1. isolated neutral Be–Br atom pair, lowest potential curve found, separated-atom asymptote set to zero: scalar-relativistic Hartree-Fock (remark: not checked against measurements) interatomic potential energy U(r) at r = 0.35 Å 859.8 eV, interatomic potential energy U(r) at r = 0.4 Å 627.2 eV, interatomic potential energy U(r) at r = 0.45 Å 458.5 eV, interatomic potential energy U(r) at r = 0.5 Å 338.9 eV, interatomic potential energy U(r) at r = 0.6 Å 195.1 eV, interatomic potential energy U(r) at r = 0.7 Å 120.7 eV
2. an isolated pair of neutral Mg and Au atoms, lowest electronic state found, relative to the separate atoms: scalar-relativistic Hartree-Fock (remark: not checked against measurements) interatomic potential energy U(r) at r = 0.6 Å 784.0 eV, interatomic potential energy U(r) at r = 0.7 Å 463.9 eV, interatomic potential energy U(r) at r = 0.8 Å 287.2 eV, interatomic potential energy U(r) at r = 0.9 Å 182.8 eV, interatomic potential energy U(r) at r = 1 Å 118.5 eV, interatomic potential energy U(r) at r = 1.1 Å 76.68 eV
3. isolated neutral K–Pd atom pair, lowest potential curve found, separated-atom asymptote set to zero: scalar-relativistic MP2 (remark: not checked against measurements) interatomic potential energy U(r) at r = 1.3 Å 29.84 eV, interatomic potential energy U(r) at r = 1.4 Å 18.58 eV, interatomic potential energy U(r) at r = 1.5 Å 11.26 eV, interatomic potential energy U(r) at r = 1.6 Å 6.569 eV, interatomic potential energy U(r) at r = 1.8 Å 1.816 eV, interatomic potential energy U(r) at r = 2 Å 0.104 eV
4. isolated neutral Al–Cu atom pair, lowest potential curve found, separated-atom asymptote set to zero: scalar-relativistic Hartree-Fock (remark: not checked against measurements) interatomic potential energy U(r) at r = 0.5 Å 743.3 eV, interatomic potential energy U(r) at r = 0.6 Å 429.5 eV, interatomic potential energy U(r) at r = 0.7 Å 258.7 eV, interatomic potential energy U(r) at r = 0.8 Å 152.2 eV, interatomic potential energy U(r) at r = 0.9 Å 90.72 eV, interatomic potential energy U(r) at r = 1 Å 55.32 eV
5. an isolated pair of neutral Ne and Cl atoms, lowest electronic state found, relative to the separate atoms: scalar-relativistic r2SCAN (remark: not checked against measurements) interatomic potential energy U(r) at r = 2.6 Å 0.031 eV, interatomic potential energy U(r) at r = 2.8 Å -0.002 eV
6. an isolated pair of neutral Ar and Rh atoms, lowest electronic state found, relative to the separate atoms: scalar-relativistic CCSD(T) (remark: not checked against measurements) interatomic potential energy U(r) at r = 0.3 Å 5728.6 eV, interatomic potential energy U(r) at r = 0.35 Å 3957.3 eV, interatomic potential energy U(r) at r = 0.4 Å 2748.4 eV, interatomic potential energy U(r) at r = 0.45 Å 1972.1 eV, interatomic potential energy U(r) at r = 0.5 Å 1455.0 eV, interatomic potential energy U(r) at r = 0.6 Å 841.7 eV
7. an isolated pair of neutral F and Ta atoms, lowest electronic state found, relative to the separate atoms: scalar-relativistic PBE0 (remark: not checked against measurements; lacks spin-orbit coupling, which matters here) interatomic potential energy U(r) at r = 0.8 Å 161.9 eV, interatomic potential energy U(r) at r = 0.9 Å 93.78 eV, interatomic potential energy U(r) at r = 1 Å 54.06 eV, interatomic potential energy U(r) at r = 1.1 Å 30.06 eV, interatomic potential energy U(r) at r = 1.2 Å 15.09 eV, interatomic potential energy U(r) at r = 1.3 Å 5.729 eV
8. isolated neutral H–S atom pair, lowest potential curve found, separated-atom asymptote set to zero: scalar-relativistic PBE0 (remark: not checked against measurements) interatomic potential energy U(r) at r = 0.05 Å 3331.5 eV, interatomic potential energy U(r) at r = 0.07 Å 2141.2 eV, interatomic potential energy U(r) at r = 0.1 Å 1286.6 eV, interatomic potential energy U(r) at r = 0.125 Å 908.9 eV, interatomic potential energy U(r) at r = 0.15 Å 672.0 eV, interatomic potential energy U(r) at r = 0.2 Å 405.4 eV
9. isolated neutral K–Te atom pair, lowest potential curve found, separated-atom asymptote set to zero: scalar-relativistic CCSD(T) (remark: not checked against measurements) interatomic potential energy U(r) at r = 2 Å 4.197 eV, interatomic potential energy U(r) at r = 2.2 Å 1.183 eV, interatomic potential energy U(r) at r = 2.4 Å -0.462 eV, interatomic potential energy U(r) at r = 2.6 Å -1.307 eV
10. isolated neutral Cd–Xe atom pair, lowest potential curve found, separated-atom asymptote set to zero: scalar-relativistic PBE0 (remark: not checked against measurements) interatomic potential energy U(r) at r = 0.35 Å 9449.3 eV, interatomic potential energy U(r) at r = 0.4 Å 6593.9 eV, interatomic potential energy U(r) at r = 0.45 Å 4783.9 eV, interatomic potential energy U(r) at r = 0.5 Å 3547.2 eV, interatomic potential energy U(r) at r = 0.6 Å 2007.9 eV, interatomic potential energy U(r) at r = 0.7 Å 1176.8 eV
11. isolated neutral Zr–Cd atom pair, lowest potential curve found, separated-atom asymptote set to zero: scalar-relativistic CCSD(T) (remark: not checked against measurements) interatomic potential energy U(r) at r = 1.6 Å 20.65 eV, interatomic potential energy U(r) at r = 1.8 Å 10.10 eV, interatomic potential energy U(r) at r = 2 Å 4.896 eV, interatomic potential energy U(r) at r = 2.2 Å 2.260 eV, interatomic potential energy U(r) at r = 2.4 Å 0.965 eV, interatomic potential energy U(r) at r = 2.6 Å 0.388 eV
12. isolated neutral P–Cu atom pair, lowest potential curve found, separated-atom asymptote set to zero: scalar-relativistic Hartree-Fock (remark: not checked against measurements) interatomic potential energy U(r) at r = 0.2 Å 8294.1 eV, interatomic potential energy U(r) at r = 0.25 Å 5200.1 eV, interatomic potential energy U(r) at r = 0.3 Å 3399.9 eV, interatomic potential energy U(r) at r = 0.35 Å 2294.4 eV, interatomic potential energy U(r) at r = 0.4 Å 1588.1 eV, interatomic potential energy U(r) at r = 0.45 Å 1136.3 eV
13. an isolated pair of neutral P and Xe atoms, lowest electronic state found, relative to the separate atoms: scalar-relativistic CCSD(T) (remark: not checked against measurements) interatomic potential energy U(r) at r = 0.5 Å 1491.6 eV, interatomic potential energy U(r) at r = 0.6 Å 894.5 eV, interatomic potential energy U(r) at r = 0.7 Å 544.6 eV, interatomic potential energy U(r) at r = 0.8 Å 344.1 eV, interatomic potential energy U(r) at r = 0.9 Å 229.0 eV, interatomic potential energy U(r) at r = 1 Å 158.2 eV
14. isolated neutral B–Rh atom pair, lowest potential curve found, separated-atom asymptote set to zero: scalar-relativistic ωB97M-V (remark: not checked against measurements) interatomic potential energy U(r) at r = 0.4 Å 885.0 eV, interatomic potential energy U(r) at r = 0.45 Å 638.3 eV, interatomic potential energy U(r) at r = 0.5 Å 472.2 eV, interatomic potential energy U(r) at r = 0.6 Å 270.8 eV, interatomic potential energy U(r) at r = 0.7 Å 158.0 eV, interatomic potential energy U(r) at r = 0.8 Å 90.03 eV
15. an isolated pair of neutral Ge and Ag atoms, lowest electronic state found, relative to the separate atoms: scalar-relativistic r2SCAN (remark: not checked against measurements) interatomic potential energy U(r) at r = 0.3 Å 9306.6 eV, interatomic potential energy U(r) at r = 0.35 Å 6220.3 eV, interatomic potential energy U(r) at r = 0.4 Å 4357.0 eV, interatomic potential energy U(r) at r = 0.45 Å 3134.2 eV, interatomic potential energy U(r) at r = 0.5 Å 2229.6 eV, interatomic potential energy U(r) at r = 0.6 Å 1192.9 eV
16. an isolated pair of neutral Sr and Au atoms, lowest electronic state found, relative to the separate atoms: scalar-relativistic r2SCAN (remark: not checked against measurements) interatomic potential energy U(r) at r = 1.4 Å 41.86 eV, interatomic potential energy U(r) at r = 1.5 Å 26.98 eV, interatomic potential energy U(r) at r = 1.6 Å 17.20 eV, interatomic potential energy U(r) at r = 1.8 Å 6.188 eV, interatomic potential energy U(r) at r = 2 Å 1.124 eV, interatomic potential energy U(r) at r = 2.2 Å -1.281 eV
17. isolated neutral N–Ta atom pair, lowest potential curve found, separated-atom asymptote set to zero: scalar-relativistic LDA (remark: not checked against measurements; lacks spin-orbit coupling, which matters here) interatomic potential energy U(r) at r = 0.8 Å 129.2 eV, interatomic potential energy U(r) at r = 0.9 Å 71.44 eV, interatomic potential energy U(r) at r = 1 Å 38.04 eV, interatomic potential energy U(r) at r = 1.1 Å 18.42 eV, interatomic potential energy U(r) at r = 1.2 Å 6.504 eV, interatomic potential energy U(r) at r = 1.3 Å -0.827 eV
18. isolated neutral Be–V atom pair, lowest potential curve found, separated-atom asymptote set to zero: scalar-relativistic LDA (remark: not checked against measurements) interatomic potential energy U(r) at r = 1.3 Å 4.575 eV, interatomic potential energy U(r) at r = 1.4 Å 3.029 eV, interatomic potential energy U(r) at r = 1.5 Å 1.794 eV, interatomic potential energy U(r) at r = 1.6 Å 0.712 eV, interatomic potential energy U(r) at r = 1.8 Å -0.680 eV, interatomic potential energy U(r) at r = 2 Å -1.307 eV
19. isolated neutral Ne–Ta atom pair, lowest potential curve found, separated-atom asymptote set to zero: scalar-relativistic ωB97M-V (remark: not checked against measurements) interatomic potential energy U(r) at r = 0.25 Å 6979.5 eV, interatomic potential energy U(r) at r = 0.3 Å 4491.7 eV, interatomic potential energy U(r) at r = 0.35 Å 2976.3 eV, interatomic potential energy U(r) at r = 0.4 Å 2050.5 eV, interatomic potential energy U(r) at r = 0.45 Å 1459.8 eV, interatomic potential energy U(r) at r = 0.5 Å 1061.7 eV
20. an isolated pair of neutral Ca and Pt atoms, lowest electronic state found, relative to the separate atoms: scalar-relativistic Hartree-Fock (remark: not checked against measurements) interatomic potential energy U(r) at r = 0.3 Å 8891.0 eV, interatomic potential energy U(r) at r = 0.35 Å 5969.7 eV, interatomic potential energy U(r) at r = 0.4 Å 4113.2 eV, interatomic potential energy U(r) at r = 0.45 Å 2900.4 eV, interatomic potential energy U(r) at r = 0.5 Å 2097.4 eV, interatomic potential energy U(r) at r = 0.6 Å 1171.9 eV
21. isolated neutral S–Lu atom pair, lowest potential curve found, separated-atom asymptote set to zero: scalar-relativistic r2SCAN (remark: not checked against measurements) interatomic potential energy U(r) at r = 2 Å -4.675 eV
22. an isolated pair of neutral He and Al atoms, lowest electronic state found, relative to the separate atoms: scalar-relativistic CCSD(T) (remark: not checked against measurements) interatomic potential energy U(r) at r = 0.05 Å 5441.0 eV, interatomic potential energy U(r) at r = 0.07 Å 3502.8 eV, interatomic potential energy U(r) at r = 0.1 Å 2114.5 eV, interatomic potential energy U(r) at r = 0.125 Å 1497.2 eV, interatomic potential energy U(r) at r = 0.15 Å 1105.6 eV, interatomic potential energy U(r) at r = 0.2 Å 658.7 eV
23. isolated neutral S–In atom pair, lowest potential curve found, separated-atom asymptote set to zero: scalar-relativistic PBE0 (remark: not checked against measurements; the basis may hold a barely bound electron too tightly) interatomic potential energy U(r) at r = 0.45 Å 1936.9 eV
24. isolated neutral S–Ta atom pair, lowest potential curve found, separated-atom asymptote set to zero: scalar-relativistic ωB97M-V (remark: not checked against measurements; lacks spin-orbit coupling, which matters here) interatomic potential energy U(r) at r = 1.5 Å 9.025 eV, interatomic potential energy U(r) at r = 1.6 Å 3.078 eV, interatomic potential energy U(r) at r = 1.8 Å -3.215 eV, interatomic potential energy U(r) at r = 2 Å -5.263 eV
25. isolated neutral K–Co atom pair, lowest potential curve found, separated-atom asymptote set to zero: scalar-relativistic Hartree-Fock (remark: not checked against measurements) interatomic potential energy U(r) at r = 0.5 Å 986.8 eV, interatomic potential energy U(r) at r = 0.6 Å 536.5 eV, interatomic potential energy U(r) at r = 0.7 Å 294.0 eV, interatomic potential energy U(r) at r = 0.8 Å 171.8 eV, interatomic potential energy U(r) at r = 0.9 Å 107.2 eV, interatomic potential energy U(r) at r = 1 Å 70.56 eV
26. isolated neutral Lu–Au atom pair, lowest potential curve found, separated-atom asymptote set to zero: scalar-relativistic MP2 (remark: not checked against measurements) interatomic potential energy U(r) at r = 1.4 Å 43.53 eV, interatomic potential energy U(r) at r = 1.5 Å 26.93 eV, interatomic potential energy U(r) at r = 1.6 Å 15.95 eV, interatomic potential energy U(r) at r = 1.8 Å 4.055 eV, interatomic potential energy U(r) at r = 2 Å -1.096 eV, interatomic potential energy U(r) at r = 2.2 Å -3.261 eV
27. isolated neutral P–Sc atom pair, lowest potential curve found, separated-atom asymptote set to zero: scalar-relativistic r2SCAN (remark: not checked against measurements) interatomic potential energy U(r) at r = 0.45 Å 962.4 eV, interatomic potential energy U(r) at r = 0.5 Å 719.7 eV, interatomic potential energy U(r) at r = 0.6 Å 435.0 eV, interatomic potential energy U(r) at r = 0.7 Å 284.2 eV, interatomic potential energy U(r) at r = 0.8 Å 187.6 eV, interatomic potential energy U(r) at r = 0.9 Å 119.5 eV
28. isolated neutral W–Ir atom pair, lowest potential curve found, separated-atom asymptote set to zero: scalar-relativistic ωB97M-V (remark: not checked against measurements) interatomic potential energy U(r) at r = 0.45 Å 7506.3 eV, interatomic potential energy U(r) at r = 0.5 Å 5278.4 eV, interatomic potential energy U(r) at r = 0.6 Å 2661.5 eV, interatomic potential energy U(r) at r = 0.7 Å 1448.6 eV, interatomic potential energy U(r) at r = 0.8 Å 822.8 eV, interatomic potential energy U(r) at r = 0.9 Å 479.6 eV
29. isolated neutral Ni–Hf atom pair, lowest potential curve found, separated-atom asymptote set to zero: scalar-relativistic Hartree-Fock (remark: not checked against measurements) interatomic potential energy U(r) at r = 0.7 Å 699.5 eV, interatomic potential energy U(r) at r = 0.8 Å 387.9 eV, interatomic potential energy U(r) at r = 0.9 Å 224.0 eV
30. isolated neutral Ge–Os atom pair, lowest potential curve found, separated-atom asymptote set to zero: scalar-relativistic ωB97M-V (remark: not checked against measurements) interatomic potential energy U(r) at r = 0.35 Å 8385.3 eV, interatomic potential energy U(r) at r = 0.4 Å 5707.3 eV, interatomic potential energy U(r) at r = 0.45 Å 4018.7 eV, interatomic potential energy U(r) at r = 0.5 Å 2886.5 eV, interatomic potential energy U(r) at r = 0.6 Å 1510.0 eV, interatomic potential energy U(r) at r = 0.7 Å 828.7 eV
31. isolated neutral Ti–Ge atom pair, lowest potential curve found, separated-atom asymptote set to zero: scalar-relativistic PBE0 (remark: not checked against measurements) interatomic potential energy U(r) at r = 0.6 Å 658.3 eV, interatomic potential energy U(r) at r = 0.7 Å 391.5 eV, interatomic potential energy U(r) at r = 0.8 Å 247.3 eV, interatomic potential energy U(r) at r = 0.9 Å 158.9 eV, interatomic potential energy U(r) at r = 1 Å 101.6 eV, interatomic potential energy U(r) at r = 1.1 Å 64.85 eV
32. isolated neutral Ti–Kr atom pair, lowest potential curve found, separated-atom asymptote set to zero: scalar-relativistic MP2 (remark: not checked against measurements) interatomic potential energy U(r) at r = 0.4 Å 2670.4 eV, interatomic potential energy U(r) at r = 0.45 Å 1875.5 eV, interatomic potential energy U(r) at r = 0.5 Å 1360.6 eV, interatomic potential energy U(r) at r = 0.6 Å 781.8 eV, interatomic potential energy U(r) at r = 0.7 Å 485.4 eV, interatomic potential energy U(r) at r = 0.8 Å 309.6 eV